TaFeP (Pnma) / DFT-r2SCAN / shear modulus G 158 GPa / Young's modulus 401 GPa
Y2Fe6Co9Al2 (R-3m) / DFT-r2SCAN / formation energy per atom -0.1 eV/atom